Simulation summary

compound  symmetry  functional  highest phonon energy [meV]
TbPtIn  P-62m  DFT (r2SCAN)  22